Relaxed structures from a DFT study of Si on Ga's site next to a vacancy of Ga in GaN (P63mc)

They can include metastable forms and reference structures, such as a clean host or a free molecule. Learned potentials proposed many of the starting structures, and made any amorphous part.

A periodic cell (Ga148N150Si, net moment 2 μB), relaxed in HSE06:
299
Lattice="15.9242 0 0 -7.9621 13.7908 0 0 0 15.534" pbc="T T T"
Ga 3.179 1.846 0.005
Ga 6.362 1.842 0.003
Ga -0.022 1.893 0.034
Ga 9.533 1.872 0.031
Ga 1.575 4.623 0.007
Ga 4.773 4.598 0
Ga 6.375 7.35 0.001
Ga 0.018 7.352 0.012
Ga 3.195 7.356 0.002
Ga 9.556 7.358 0.002
Ga -1.593 10.113 0.003
Ga 1.587 10.1 0.004
Ga 4.779 10.099 0.004
Ga 7.966 10.107 0.003
Ga 3.191 12.821 0.035
Ga 6.355 12.826 0.035
Ga -6.381 12.886 0
Ga -3.188 12.875 0.001
Ga 0 12.874 0.002
N -1.588 4.611 1.774
N 1.588 4.601 1.95
N 11.149 4.599 1.945
N -3.184 7.354 1.945
N -0.004 1.847 1.958
N 3.182 1.84 1.955
N 6.366 1.838 1.954
N 9.548 1.838 1.962
N 12.738 1.807 2.033
N 4.775 4.596 1.951
N 7.966 4.595 1.951
N 0.005 7.356 1.956
N 3.188 7.353 1.954
N 6.372 7.352 1.953
N 9.556 7.355 1.954
N -4.776 10.114 1.951
N -1.593 10.113 1.954
N 1.59 10.107 1.955
N 4.778 10.107 1.956
N 7.965 10.11 1.955
N -6.373 12.876 1.952
N -3.187 12.873 1.953
N -0.002 12.87 1.954
N 3.181 12.853 1.965
N 6.372 12.854 1.965
Ga 12.734 3.615 2.499
Ga 1.586 0.922 2.591
Ga 4.775 0.92 2.591
Ga 7.963 0.919 2.594
Ga 11.177 0.928 2.568
Ga 14.293 0.926 2.57
Ga -0.012 3.683 2.562
Ga 3.184 3.677 2.589
Ga 6.373 3.677 2.587
Ga 9.565 3.676 2.588
Ga -1.595 6.434 2.558
Ga 1.597 6.439 2.594
Ga 4.781 6.434 2.591
Ga 7.966 6.433 2.589
Ga 11.148 6.426 2.583
Ga -3.185 9.194 2.586
Ga -0.002 9.196 2.594
Ga 3.185 9.193 2.593
Ga 6.372 9.191 2.591
Ga 9.557 9.191 2.591
Ga 1.589 11.949 2.597
Ga 4.776 11.948 2.604
Ga 7.964 11.949 2.596
Ga -4.78 11.954 2.587
Ga -1.594 11.954 2.59
N 1.594 0.922 4.541
N 4.775 0.92 4.544
N 7.956 0.918 4.545
N 14.348 0.906 4.548
N -0.011 3.686 4.512
N 3.182 3.679 4.54
N 6.369 3.678 4.541
N 9.556 3.677 4.541
N 12.751 3.693 4.501
N -1.591 6.426 4.51
N 1.594 6.436 4.541
N 4.777 6.435 4.543
N 7.963 6.434 4.542
N 11.147 6.437 4.535
N -3.184 9.192 4.539
N -0.003 9.191 4.544
N 3.184 9.191 4.545
N 6.371 9.191 4.544
N 9.556 9.192 4.543
N 1.587 11.945 4.547
N 7.966 11.947 4.547
N -4.778 11.952 4.541
N -1.595 11.951 4.543
N 11.13 0.908 4.55
N 4.777 11.948 4.553
Ga 12.74 1.84 5.124
Ga -0.006 1.839 5.166
Ga 3.183 1.839 5.178
Ga 6.368 1.839 5.178
Ga 9.556 1.835 5.175
Ga -1.603 4.594 5.167
Ga 1.586 4.596 5.168
Ga 4.777 4.596 5.178
Ga 7.966 4.595 5.176
Ga 11.16 4.592 5.157
Ga -3.184 7.35 5.164
Ga -0.004 7.35 5.168
Ga 3.186 7.354 5.181
Ga 6.372 7.353 5.179
Ga 9.557 7.352 5.177
Ga -4.777 10.112 5.178
Ga -1.594 10.113 5.179
Ga 1.591 10.11 5.181
Ga 4.778 10.11 5.181
Ga 7.964 10.11 5.18
Ga -6.37 12.872 5.178
Ga -3.187 12.871 5.178
Ga -0.002 12.871 5.179
Ga 3.181 12.873 5.18
Ga 6.373 12.872 5.181
N 0.002 1.843 7.124
N 3.184 1.84 7.132
N 6.367 1.839 7.132
N 9.551 1.84 7.133
N 12.739 1.841 7.105
N -1.591 4.599 7.121
N 1.591 4.597 7.122
N 4.776 4.596 7.132
N 7.962 4.597 7.13
N 11.149 4.598 7.117
N -3.183 7.354 7.12
N -0.002 7.353 7.123
N 3.184 7.353 7.134
N 6.37 7.353 7.132
N 9.557 7.354 7.131
N -4.776 10.113 7.132
N -1.594 10.112 7.133
N 1.591 10.11 7.134
N 4.777 10.108 7.133
N 7.963 10.111 7.133
N -6.369 12.873 7.132
N -3.186 12.872 7.133
N -0.002 12.87 7.132
N 3.183 12.868 7.136
N 6.371 12.869 7.137
Ga 12.738 3.673 7.748
Ga 1.59 0.921 7.764
Ga 4.776 0.92 7.767
Ga 7.961 0.92 7.764
Ga 11.152 0.923 7.753
Ga 14.326 0.925 7.752
Ga 0 3.679 7.757
Ga 3.183 3.679 7.765
Ga 6.371 3.678 7.767
Ga 9.558 3.68 7.759
Ga -1.594 6.436 7.76
Ga 1.589 6.434 7.764
Ga 4.778 6.434 7.767
Ga 7.964 6.434 7.766
Ga 11.151 6.431 7.762
Ga -3.185 9.19 7.766
Ga -0.001 9.191 7.766
Ga 3.184 9.193 7.768
Ga 6.371 9.192 7.767
Ga 9.556 9.192 7.767
Ga 4.777 11.949 7.762
Ga -4.778 11.952 7.768
Ga -1.594 11.952 7.768
Ga 1.591 11.951 7.766
Ga 7.963 11.951 7.766
N 1.59 0.921 9.72
N 4.775 0.921 9.722
N 7.959 0.919 9.718
N 11.15 0.922 9.716
N 14.33 0.925 9.718
N 0.003 3.681 9.709
N 3.182 3.68 9.722
N 6.37 3.679 9.721
N 9.558 3.682 9.714
N 12.74 3.679 9.705
N -1.592 6.44 9.712
N 1.59 6.435 9.722
N 4.778 6.435 9.721
N 7.964 6.435 9.72
N 11.152 6.435 9.719
N -3.185 9.191 9.723
N -0.001 9.191 9.722
N 3.184 9.193 9.722
N 6.371 9.193 9.721
N 9.556 9.193 9.721
N 4.777 11.948 9.715
N -4.779 11.953 9.723
N -1.594 11.952 9.722
N 1.589 11.95 9.719
N 7.964 11.952 9.72
Ga 0 1.847 10.346
Ga 9.552 1.843 10.341
Ga -1.594 4.599 10.333
Ga 3.185 12.87 10.342
Ga 6.368 12.87 10.341
Ga 3.183 1.84 10.355
Ga 6.369 1.839 10.356
Ga 12.738 1.851 10.351
Ga 1.589 4.597 10.358
Ga 4.778 4.597 10.356
Ga 7.966 4.597 10.355
Ga 11.153 4.595 10.36
Ga -3.182 7.352 10.362
Ga -0.004 7.353 10.359
Ga 3.185 7.355 10.353
Ga 6.372 7.354 10.355
Ga 9.558 7.353 10.354
Ga -4.777 10.113 10.357
Ga -1.593 10.113 10.356
Ga 1.592 10.113 10.355
Ga 4.778 10.112 10.355
Ga 7.963 10.113 10.355
Ga -6.371 12.874 10.357
Ga -3.186 12.872 10.357
Ga -0.001 12.873 10.356
N 3.18 1.841 12.31
N 6.368 1.84 12.31
N 9.551 1.843 12.293
N -0.004 1.859 12.308
N 12.737 1.863 12.323
N -1.585 4.603 12.272
N 1.583 4.596 12.322
N 4.775 4.596 12.312
N 7.966 4.596 12.311
N 11.158 4.592 12.311
N -3.174 7.347 12.325
N -0.006 7.352 12.32
N 3.186 7.355 12.308
N 6.372 7.354 12.309
N 9.559 7.355 12.307
N -4.775 10.114 12.312
N -1.592 10.115 12.31
N 1.591 10.112 12.31
N 4.778 10.112 12.309
N 7.963 10.115 12.309
N -6.375 12.88 12.314
N -3.187 12.873 12.311
N 0.001 12.873 12.311
N 3.187 12.868 12.294
N 6.365 12.871 12.294
Ga 1.584 0.93 12.947
Ga 4.775 0.922 12.944
Ga 7.965 0.924 12.944
Ga 11.152 0.927 12.899
Ga 14.317 0.927 12.9
Ga -0.024 3.696 12.935
Ga 3.181 3.678 12.945
Ga 6.373 3.678 12.945
Ga 9.566 3.678 12.942
Ga -1.589 6.413 12.948
Ga 1.595 6.441 12.943
Ga 4.78 6.436 12.943
Ga 7.967 6.435 12.943
Ga -3.182 9.192 12.946
Ga -0.002 9.195 12.944
Ga 3.185 9.194 12.944
Ga 6.372 9.193 12.945
Ga 9.555 9.193 12.944
Ga -4.78 11.955 12.946
Ga -1.593 11.955 12.945
Ga 1.595 11.954 12.944
Ga 4.776 11.952 12.939
Ga 7.956 11.955 12.944
Ga 12.764 3.703 13
Ga 11.147 6.428 12.953
N 10.931 0.784 14.815
N 14.527 0.795 14.816
N 4.767 0.925 14.898
N 7.952 0.925 14.899
N 1.57 0.955 14.903
N 3.155 3.686 14.901
N 6.372 3.681 14.9
N 9.59 3.686 14.896
N -0.134 3.776 14.94
N 12.883 3.94 14.883
N 1.601 6.444 14.896
N 4.78 6.434 14.897
N 7.965 6.436 14.896
N 11.136 6.452 14.899
N -3.174 9.176 14.9
N -0.009 9.179 14.899
N 3.183 9.19 14.898
N 6.372 9.189 14.899
N 9.556 9.197 14.897
N 1.583 11.935 14.898
N 4.775 11.938 14.896
N 7.962 11.946 14.898
N -4.784 11.958 14.9
N -1.596 11.952 14.899
N -1.55 6.334 14.951
Si -1.621 4.621 15.51
Ga 7.981 4.6 15.532
Ga 11.212 4.589 15.531
Ga -3.19 7.332 15.531
Ga -4.775 10.111 15.532

A periodic cell (Ga148N150Si, charge -1, net moment 1 μB), relaxed in HSE06:
299
Lattice="15.9242 0 0 -7.9621 13.7908 0 0 0 15.534" pbc="T T T"
Ga 3.173 1.841 0.004
Ga 6.364 1.841 0.004
Ga 9.54 1.873 0.033
Ga 1.562 4.607 0.003
Ga 4.769 4.595 0
Ga 7.981 4.599 0
Ga 11.212 4.594 0
Ga 6.374 7.349 0.001
Ga 0.021 7.35 0.012
Ga 3.194 7.353 0.002
Ga 9.555 7.359 0.003
Ga -1.591 10.113 0.003
Ga 1.592 10.102 0.003
Ga 4.787 10.109 0.001
Ga 7.967 10.11 0.002
Ga 3.211 12.826 0.028
Ga -3.189 12.875 0
Ga 0.006 12.874 0.002
N -1.59 4.615 1.775
N -0.007 1.844 1.945
N 1.587 4.6 1.949
N 11.143 4.606 1.949
N -3.184 7.356 1.947
N -6.372 12.875 1.948
N 3.184 1.841 1.956
N 6.365 1.838 1.957
N 9.542 1.84 1.964
N 4.774 4.595 1.953
N 7.964 4.596 1.954
N 0.006 7.358 1.957
N 3.187 7.353 1.955
N 6.37 7.35 1.955
N 9.553 7.357 1.957
N -4.776 10.113 1.952
N -1.592 10.114 1.955
N 1.591 10.108 1.955
N 4.778 10.106 1.956
N 7.964 10.106 1.957
N -3.186 12.873 1.954
N -0.001 12.87 1.956
N 3.181 12.856 1.963
N 6.371 12.856 1.953
N 12.719 1.826 2.096
Ga 14.283 0.93 2.542
Ga 12.73 3.625 2.511
Ga -0.016 3.671 2.547
Ga 1.575 0.925 2.575
Ga 4.772 0.921 2.59
Ga 7.961 0.92 2.594
Ga 11.173 0.931 2.577
Ga 3.18 3.675 2.586
Ga 6.371 3.677 2.587
Ga 9.565 3.677 2.59
Ga -1.594 6.432 2.556
Ga 1.596 6.436 2.592
Ga 4.779 6.433 2.591
Ga 7.965 6.434 2.59
Ga 11.145 6.43 2.585
Ga -3.186 9.195 2.586
Ga 0 9.196 2.593
Ga 3.187 9.194 2.59
Ga 6.372 9.193 2.589
Ga 9.554 9.194 2.59
Ga -4.785 11.956 2.582
Ga -1.594 11.954 2.589
Ga 1.594 11.951 2.593
Ga 4.785 11.956 2.59
Ga 7.955 11.956 2.581
N 1.593 0.922 4.534
N 4.774 0.92 4.544
N 7.953 0.918 4.547
N 14.348 0.905 4.543
N -0.013 3.687 4.506
N 3.181 3.679 4.54
N 6.368 3.678 4.543
N 9.555 3.678 4.545
N 12.748 3.708 4.516
N -1.59 6.43 4.51
N 1.593 6.436 4.541
N 4.777 6.434 4.544
N 7.962 6.435 4.544
N 11.145 6.442 4.538
N -3.184 9.193 4.54
N -0.003 9.192 4.545
N 3.183 9.19 4.544
N 6.37 9.19 4.544
N 9.556 9.193 4.545
N 1.586 11.944 4.547
N 4.775 11.947 4.547
N 7.965 11.946 4.54
N -4.778 11.952 4.539
N -1.596 11.951 4.544
N 11.119 0.904 4.562
Ga 12.74 1.841 5.103
Ga -0.01 1.837 5.156
Ga 3.179 1.838 5.174
Ga 6.366 1.839 5.179
Ga 9.553 1.835 5.181
Ga -1.601 4.596 5.169
Ga 1.582 4.593 5.164
Ga 4.775 4.595 5.178
Ga 7.965 4.595 5.178
Ga 11.158 4.596 5.163
Ga -3.184 7.351 5.165
Ga -0.004 7.351 5.168
Ga 3.185 7.354 5.18
Ga 6.371 7.354 5.179
Ga 9.556 7.355 5.178
Ga -4.778 10.114 5.177
Ga -1.595 10.113 5.179
Ga 1.591 10.11 5.18
Ga 4.778 10.114 5.177
Ga 7.963 10.114 5.176
Ga -6.374 12.874 5.17
Ga -3.189 12.871 5.177
Ga -0.001 12.871 5.179
Ga 3.182 12.871 5.18
Ga 6.372 12.876 5.171
N 0.002 1.844 7.117
N 3.183 1.84 7.13
N 6.366 1.839 7.133
N 9.549 1.841 7.137
N 12.738 1.842 7.095
N -1.59 4.601 7.123
N 1.591 4.597 7.12
N 4.775 4.595 7.133
N 7.96 4.597 7.132
N 11.146 4.6 7.122
N -3.183 7.355 7.122
N -0.002 7.354 7.124
N 3.183 7.352 7.134
N 6.37 7.353 7.133
N 9.556 7.354 7.133
N -4.776 10.113 7.132
N -1.594 10.112 7.134
N 1.591 10.11 7.134
N 4.777 10.107 7.13
N 7.963 10.111 7.131
N -6.369 12.872 7.126
N -3.186 12.871 7.133
N -0.003 12.87 7.133
N 3.183 12.865 7.136
N 6.37 12.868 7.13
Ga 11.156 0.924 7.75
Ga 14.325 0.926 7.745
Ga 12.738 3.67 7.746
Ga 1.586 0.921 7.762
Ga 4.774 0.92 7.768
Ga 7.961 0.92 7.767
Ga -0.001 3.676 7.757
Ga 3.18 3.677 7.765
Ga 6.37 3.677 7.769
Ga 9.558 3.68 7.764
Ga -1.594 6.435 7.762
Ga 1.589 6.432 7.765
Ga 4.777 6.434 7.768
Ga 7.964 6.434 7.768
Ga 11.15 6.432 7.766
Ga -3.186 9.19 7.768
Ga -0.001 9.191 7.768
Ga 3.185 9.193 7.768
Ga 6.371 9.193 7.767
Ga 9.554 9.193 7.768
Ga -4.781 11.954 7.768
Ga -1.594 11.952 7.769
Ga 1.592 11.951 7.767
Ga 4.779 11.95 7.761
Ga 7.961 11.953 7.763
N 1.589 0.92 9.716
N 4.775 0.92 9.722
N 7.959 0.918 9.72
N 11.152 0.922 9.711
N 14.331 0.923 9.705
N 0.002 3.68 9.706
N 3.181 3.679 9.722
N 6.37 3.678 9.723
N 9.558 3.682 9.717
N 12.74 3.678 9.7
N -1.592 6.44 9.714
N 1.59 6.434 9.723
N 4.778 6.434 9.722
N 7.964 6.434 9.721
N 11.152 6.434 9.722
N -3.185 9.19 9.725
N -0.001 9.19 9.724
N 3.184 9.192 9.721
N 6.371 9.192 9.72
N 9.556 9.193 9.721
N 1.589 11.949 9.72
N 4.777 11.946 9.71
N -4.779 11.953 9.723
N -1.594 11.952 9.723
N 7.965 11.951 9.714
Ga 9.557 1.84 10.344
Ga -1.594 4.595 10.336
Ga 3.189 12.87 10.342
Ga 6.368 12.874 10.347
Ga -0.006 1.843 10.355
Ga 3.178 1.837 10.359
Ga 6.369 1.838 10.359
Ga 12.746 1.847 10.36
Ga 1.585 4.593 10.361
Ga 4.776 4.595 10.359
Ga 7.967 4.595 10.359
Ga 11.157 4.591 10.363
Ga -3.182 7.35 10.365
Ga -0.004 7.352 10.362
Ga 3.184 7.354 10.356
Ga 6.372 7.355 10.357
Ga 9.559 7.353 10.358
Ga -4.778 10.114 10.359
Ga -1.593 10.113 10.358
Ga 1.593 10.113 10.358
Ga 4.779 10.114 10.356
Ga 7.963 10.116 10.358
Ga -6.375 12.875 10.361
Ga -3.188 12.872 10.359
Ga 0.001 12.872 10.359
N 3.181 1.839 12.31
N 6.37 1.838 12.311
N 9.554 1.841 12.293
N -0.001 1.86 12.3
N 12.746 1.858 12.312
N -1.586 4.602 12.271
N 1.583 4.596 12.323
N 4.775 4.594 12.313
N 7.967 4.594 12.313
N 11.16 4.59 12.312
N -3.173 7.347 12.327
N -0.006 7.351 12.322
N 3.185 7.353 12.309
N 6.372 7.351 12.309
N 9.56 7.353 12.308
N -4.774 10.113 12.313
N -1.592 10.114 12.312
N 1.592 10.111 12.312
N 4.778 10.107 12.308
N 7.964 10.112 12.308
N -6.375 12.879 12.313
N -3.186 12.872 12.312
N 0.002 12.872 12.313
N 3.189 12.866 12.291
N 6.364 12.863 12.282
Ga 4.773 0.922 12.947
Ga 7.97 0.924 12.946
Ga 11.171 0.929 12.899
Ga -0.028 3.685 12.941
Ga 3.178 3.674 12.947
Ga 6.373 3.677 12.947
Ga 9.57 3.675 12.943
Ga 1.595 6.436 12.947
Ga 4.78 6.434 12.945
Ga 7.968 6.434 12.946
Ga -3.183 9.191 12.948
Ga 0 9.193 12.946
Ga 3.188 9.194 12.947
Ga 6.373 9.194 12.946
Ga 9.554 9.193 12.948
Ga -4.785 11.957 12.949
Ga -1.592 11.955 12.948
Ga 1.601 11.956 12.946
Ga 4.785 11.955 12.941
Ga 1.572 0.931 12.959
Ga 14.329 0.913 12.992
Ga 12.769 3.684 13.006
Ga -1.589 6.407 12.953
Ga 11.149 6.424 12.957
Ga 7.949 11.96 12.956
N 10.925 0.783 14.808
N 14.43 0.833 14.839
N 4.775 0.925 14.9
N 7.957 0.925 14.901
N 1.588 0.957 14.906
N 3.157 3.686 14.901
N 6.372 3.681 14.902
N 9.59 3.687 14.899
N -0.139 3.776 14.938
N 12.874 3.969 14.879
N 1.602 6.439 14.899
N 4.78 6.432 14.898
N 7.965 6.434 14.898
N 11.133 6.457 14.902
N -3.172 9.176 14.902
N -0.006 9.18 14.901
N 3.186 9.187 14.9
N 6.374 9.182 14.899
N 9.559 9.191 14.899
N 1.588 11.936 14.9
N 4.782 11.932 14.892
N 7.972 11.92 14.9
N -4.779 11.956 14.901
N -1.592 11.952 14.902
N -1.548 6.339 14.954
Ga -0.102 1.829 15.528
Si -1.621 4.617 15.507
Ga -3.188 7.331 15.531
Ga -4.777 10.112 15.531
Ga -6.393 12.89 15.522
Ga 6.368 12.907 15.524

A periodic cell (Ga148N150Si, charge -2), relaxed in HSE06:
299
Lattice="15.9242 0 0 -7.9621 13.7908 0 0 0 15.534" pbc="T T T"
Ga 7.965 4.596 0.001
Ga 11.148 4.597 0.002
Ga 9.559 7.354 0.001
Ga -4.781 10.119 0
Ga -1.597 10.119 0.003
Ga 4.782 10.119 0.001
Ga 7.965 10.103 0.003
Ga -6.396 12.89 0.004
Ga -3.192 12.876 0.005
Ga 3.185 12.869 0.002
Ga 6.383 12.855 0.013
N -0.017 1.82 1.777
N 3.179 1.831 1.949
N 6.365 1.838 1.949
N 12.739 1.838 1.949
N -1.602 4.594 1.947
N 9.555 1.838 1.953
N 4.79 4.601 1.952
N 7.97 4.598 1.958
N 11.144 4.597 1.958
N -3.185 7.354 1.954
N -0.008 7.366 1.953
N 3.194 7.366 1.952
N 6.374 7.357 1.955
N 9.557 7.356 1.957
N -4.78 10.115 1.955
N -1.599 10.119 1.96
N 1.591 10.116 1.952
N 4.783 10.12 1.958
N 7.964 10.111 1.957
N -6.377 12.871 1.952
N -3.188 12.868 1.96
N -0.003 12.872 1.955
N 3.184 12.872 1.956
N 6.369 12.863 1.96
N 1.595 4.597 2.156
Ga 1.589 0.934 2.549
Ga 0.034 3.704 2.516
Ga 3.158 3.704 2.547
Ga 1.593 6.403 2.543
Ga 4.765 0.926 2.578
Ga 7.954 0.923 2.582
Ga 11.145 0.919 2.585
Ga 14.333 0.92 2.557
Ga 6.361 3.684 2.578
Ga 9.554 3.679 2.59
Ga 12.746 3.684 2.582
Ga -1.577 6.432 2.576
Ga 4.766 6.431 2.577
Ga 7.96 6.435 2.587
Ga 11.151 6.435 2.588
Ga -3.183 9.191 2.586
Ga 0 9.186 2.58
Ga 3.183 9.184 2.578
Ga 6.367 9.19 2.588
Ga 9.556 9.191 2.591
Ga 1.589 11.947 2.584
Ga 4.773 11.948 2.593
Ga 7.962 11.946 2.593
Ga -4.779 11.955 2.587
Ga -1.596 11.953 2.591
N 1.576 0.923 4.51
N 4.777 0.913 4.538
N 7.962 0.92 4.54
N 11.147 0.919 4.541
N 14.335 0.917 4.513
N -0.033 3.646 4.523
N 6.378 3.676 4.54
N 9.556 3.676 4.546
N 12.73 3.675 4.538
N -1.595 6.434 4.539
N 4.78 6.438 4.542
N 7.965 6.437 4.544
N 11.146 6.435 4.544
N -3.189 9.194 4.543
N -0.005 9.203 4.541
N 3.188 9.204 4.54
N 6.371 9.196 4.545
N 9.554 9.194 4.546
N 7.961 11.949 4.543
N -4.782 11.953 4.542
N -1.595 11.954 4.546
N 1.591 11.956 4.542
N 4.776 11.955 4.546
N 3.214 3.661 4.551
N 1.591 6.469 4.552
Ga 1.59 4.595 5.077
Ga -0.006 1.844 5.173
Ga 3.182 1.845 5.161
Ga 6.365 1.841 5.171
Ga 9.553 1.838 5.177
Ga 12.743 1.84 5.165
Ga -1.589 4.589 5.162
Ga 4.775 4.593 5.17
Ga 7.961 4.596 5.175
Ga 11.147 4.596 5.178
Ga -3.18 7.352 5.174
Ga 0.005 7.356 5.17
Ga 3.179 7.356 5.169
Ga 6.365 7.352 5.173
Ga 9.555 7.353 5.179
Ga -4.778 10.114 5.179
Ga -1.593 10.114 5.176
Ga 1.591 10.111 5.172
Ga 4.775 10.113 5.176
Ga 7.961 10.111 5.181
Ga -6.373 12.88 5.166
Ga -3.187 12.874 5.176
Ga -0.002 12.873 5.177
Ga 3.182 12.872 5.178
Ga 6.369 12.874 5.169
N -0.004 1.831 7.126
N 3.18 1.831 7.121
N 6.369 1.837 7.127
N 9.554 1.837 7.133
N 12.739 1.837 7.123
N -1.598 4.596 7.122
N 1.588 4.595 7.082
N 4.781 4.598 7.129
N 7.964 4.597 7.131
N 11.147 4.595 7.134
N -3.188 7.356 7.13
N -0.007 7.359 7.129
N 3.188 7.36 7.128
N 6.374 7.358 7.128
N 9.555 7.355 7.133
N -4.779 10.114 7.134
N -1.596 10.115 7.131
N 1.591 10.116 7.128
N 4.778 10.116 7.132
N 7.962 10.115 7.135
N -6.372 12.871 7.122
N -3.187 12.871 7.132
N -0.001 12.872 7.133
N 3.184 12.873 7.134
N 6.368 12.873 7.125
Ga 0.009 3.685 7.744
Ga 3.172 3.682 7.742
Ga 1.591 6.423 7.742
Ga 1.592 0.92 7.761
Ga 4.772 0.923 7.765
Ga 7.958 0.921 7.77
Ga 11.149 0.921 7.77
Ga 14.331 0.92 7.766
Ga 6.366 3.678 7.765
Ga 9.554 3.678 7.77
Ga 12.745 3.677 7.768
Ga -1.592 6.432 7.763
Ga 4.776 6.436 7.759
Ga 7.96 6.435 7.767
Ga 11.149 6.435 7.769
Ga -3.184 9.193 7.768
Ga 0 9.192 7.765
Ga 3.182 9.192 7.765
Ga 6.368 9.193 7.768
Ga 9.555 9.193 7.77
Ga 1.59 11.95 7.769
Ga -4.78 11.955 7.767
Ga -1.595 11.952 7.769
Ga 4.778 11.952 7.769
Ga 7.962 11.956 7.767
N 1.59 0.915 9.707
N 4.774 0.921 9.717
N 7.96 0.92 9.724
N 11.149 0.921 9.726
N 14.327 0.917 9.716
N 0 3.678 9.697
N 3.179 3.677 9.7
N 6.371 3.675 9.714
N 9.555 3.677 9.722
N 12.742 3.673 9.723
N -1.596 6.43 9.712
N 1.592 6.431 9.698
N 4.781 6.438 9.705
N 7.963 6.435 9.719
N 11.148 6.435 9.721
N -3.186 9.193 9.721
N -0.001 9.197 9.714
N 3.183 9.198 9.714
N 6.369 9.195 9.72
N 9.555 9.194 9.723
N -4.782 11.954 9.723
N -1.596 11.953 9.721
N 1.591 11.953 9.723
N 4.779 11.954 9.723
N 7.961 11.955 9.724
Ga 0.001 1.846 10.339
Ga 4.77 4.598 10.349
Ga 3.177 1.846 10.357
Ga 6.362 1.842 10.364
Ga 9.553 1.839 10.362
Ga 12.745 1.839 10.369
Ga -1.58 4.593 10.365
Ga 1.589 4.597 10.371
Ga 7.957 4.595 10.361
Ga 11.151 4.595 10.36
Ga 0.004 7.349 10.351
Ga 3.181 7.349 10.35
Ga -3.179 7.351 10.361
Ga 6.365 7.352 10.358
Ga 9.555 7.352 10.359
Ga -4.776 10.114 10.36
Ga -1.59 10.111 10.361
Ga 1.591 10.108 10.363
Ga 4.773 10.11 10.361
Ga 7.96 10.113 10.358
Ga -6.371 12.88 10.364
Ga -3.187 12.877 10.361
Ga -0.003 12.871 10.361
Ga 3.183 12.87 10.36
Ga 6.369 12.876 10.365
N -0.002 1.833 12.273
N 3.164 1.828 12.298
N 6.359 1.84 12.315
N 9.555 1.837 12.315
N 12.751 1.834 12.329
N -1.579 4.59 12.312
N 1.58 4.591 12.307
N 4.781 4.606 12.28
N 7.963 4.595 12.309
N 11.151 4.594 12.31
N -3.184 7.353 12.312
N -0.011 7.357 12.282
N 3.195 7.356 12.281
N 6.376 7.358 12.307
N 9.557 7.354 12.31
N -4.778 10.117 12.313
N -1.594 10.115 12.309
N 1.591 10.11 12.312
N 4.778 10.116 12.31
N 7.963 10.114 12.309
N -6.375 12.879 12.324
N -3.189 12.875 12.31
N -0.002 12.872 12.312
N 3.183 12.871 12.312
N 6.369 12.88 12.323
Ga 1.571 0.943 12.942
Ga -1.575 6.428 12.947
Ga 4.767 6.432 12.945
Ga 7.96 6.434 12.949
Ga 11.152 6.433 12.949
Ga -3.181 9.192 12.949
Ga 6.366 9.19 12.948
Ga 9.555 9.192 12.946
Ga 7.961 11.949 12.948
Ga -4.778 11.959 12.948
Ga -1.598 11.952 12.95
Ga 4.776 11.95 12.949
Ga 4.753 0.933 12.963
Ga 7.952 0.923 12.952
Ga 11.15 0.919 12.951
Ga 14.36 0.934 12.955
Ga 0.024 3.662 13.01
Ga 3.176 3.693 12.996
Ga 6.349 3.688 12.96
Ga 9.554 3.68 12.95
Ga 12.756 3.685 12.96
Ga 1.593 6.429 12.998
Ga 0.001 9.175 12.96
Ga 3.181 9.173 12.96
Ga 1.589 11.944 12.951
N 3.336 3.599 14.832
N 1.591 6.62 14.834
N 4.747 0.893 14.908
N 7.957 0.922 14.903
N 11.17 0.92 14.904
N 1.436 0.984 14.94
N -0.193 3.403 14.877
N 6.403 3.687 14.903
N 9.561 3.678 14.9
N 12.718 3.682 14.904
N -1.585 6.409 14.897
N 4.789 6.445 14.891
N 7.971 6.441 14.901
N 11.149 6.437 14.901
N -3.193 9.194 14.902
N -0.029 9.224 14.903
N 3.211 9.229 14.903
N 6.377 9.198 14.9
N 9.557 9.193 14.899
N 7.963 11.94 14.9
N -4.801 11.97 14.903
N -1.604 11.958 14.901
N 1.592 11.958 14.902
N 4.79 11.972 14.902
N 14.436 0.925 14.956
Si -0.033 1.85 15.507
Ga 9.556 1.841 15.531
Ga 3.148 1.918 15.53
Ga 6.338 1.852 15.521
Ga 12.762 1.858 15.531
Ga -1.542 4.557 15.528
Ga 4.732 4.589 15.519
Ga -3.164 7.34 15.53
Ga 0.039 7.329 15.522
Ga 3.151 7.324 15.518
Ga 6.36 7.348 15.531
Ga 1.591 10.095 15.523
Ga -0.007 12.872 15.532
